Calculated properties

compound, space group, case, method, remark, result
LuHTeSe, "Pm, no. 6", -, PET-MAD-S 1.6+D3(BJ) (machine-learned potential), -, bulk modulus B 26 GPa
Ga2Al2BSb5, "R3m, no. 160", -, DFT-PBEsol, -, DOS near E_F (about ±0.2 eV) 0.035 states/eV per atom
CaPd7, "Fm-3m, no. 225", -, hybrid DFT (HSE06), -, theoretical bandgap energy 0.00 eV
Zr2VW, R-3m, -, rev-vdW-DF2, -, net magnetic moment μ 0.00 μB per atom
YNiGa, "P63/mmc, no. 194", -, DFT-PBEsol, -, formation enthalpy -0.63 eV atom⁻¹
CsAcTe2, "P63/mmc, no. 194", -, DFT-PBEsol, -, min. optical phonon freq. at Γ (imag. as negative) 23.22 1/cm; average high-frequency dielectric constant 5.861; directionally averaged long-wavelength refractive index 2.421; optical birefringence (extraordinary minus ordinary) -0.241
TiGeO4, I-4m2, -2.4% biaxial strain in the (110) plane, hybrid DFT (HSE06), without LO-TO splitting, highest Γ-point phonon frequency 787 1/cm
YFe2P2, I4/mmm, -, DFT (r2SCAN), -, formation enthalpy -0.90 eV atom⁻¹
TiSe, "P63/mmc, no. 194", "+1% uniaxial strain along [0001], other dimensions held", rMS-RPBEl, -, "DOS near E_F (about ±0.2 eV) 0.527 states/eV per atom; ⟨v_F⟩ 2.503 10⁵ m/s; total energy per atom referenced to zero strain 1.252 meV/atom; σ (uniaxial, tension positive) 2.439 GPa"
SnTiGe2Te2, "P4mm, no. 99", +2.4% uniaxial strain along [001], DFT-PBEsol, -, min. optical phonon freq. at Γ (imag. as negative) 35.76 1/cm
Sn3Si4C3, "R3m, no. 160", +1% biaxial strain in the (0001) plane, HISS, -, avg. in-plane stress (+ = tension) 2.219 GPa
Ca3Ag2Al, "Cmmm, no. 65", -, LAK, doubtful: it includes the strain energy of another functional's geometry, formation enthalpy -0.20 eV atom⁻¹
LuFCl2, "C2/c, no. 15", -, r2SCAN-L, -, formation enthalpy -3.02 eV atom⁻¹
Ga3Al2BAs6, P3m1, -, HISS, -, volume per atom 21.0 Å³ per atom
Co4Rh, "I4/m, no. 87", -1% biaxial strain in the (001) plane, DFT (r2SCAN), doubtful: two programs disagree under PBEsol, avg. in-plane stress (+ = tension) -2.346 GPa
SrPb3S4, "R-3m, no. 166", +1% uniaxial strain along [1-100], hybrid DFT (HSE06), -, theoretical bandgap energy 1.46 eV
In3GaAs3Sb, "Pmm2, no. 25", -, DFT (r2SCAN), -, a-axis lattice constant 4.314 angstrom; lattice constant b 8.667 angstrom; cell length c 6.097 angstrom; mass per unit volume 5.541 g/cm³; average nearest-neighbor distance ⟨d_NN⟩ 2.590 angstrom
Sb2Te3, "P21/m, no. 11", -, hybrid DFT (HSE06), -, electron band mass 0.11 mₑ
Sr2CaS3, "P-3m1, no. 164", -, DFT (r2SCAN), -, volume per atom 26.1 Å³ per atom
α-Ti, -, -, MS-PBEl, -, DOS near E_F (about ±0.2 eV) 0.975 states/eV per atom; ⟨v_F⟩ 3.036 10⁵ m/s
La4Y2O9, "P3m1, no. 156", -, PET-OMAD-S (machine-learned potential), without LO-TO splitting, highest Γ-point phonon frequency 514 1/cm
Be2CuGaTe4, I-42m, -, DFT (r2SCAN), -, a-axis lattice constant 5.841 angstrom; cell length c 11.69 angstrom; mass per unit volume 5.511 g/cm³; average nearest-neighbor distance ⟨d_NN⟩ 2.504 angstrom
NbW4Mo, "P3m1, no. 156", -, rMS-RPBEl, -, volume per atom 16.1 Å³ per atom
MnRuPdAl, "F-43m, no. 216", -, hybrid DFT (HSE06), not the ground state, elastic stiffness coefficient c44 103.4 GPa; largest on-site spin moment 4.205 μB; ν_VRH 0.277; longitudinal sound velocity v_l (polycrystalline) 5.849 km/s; polycrystalline shear wave velocity 3.248 km/s; Θ_D (elastic) 446.5 K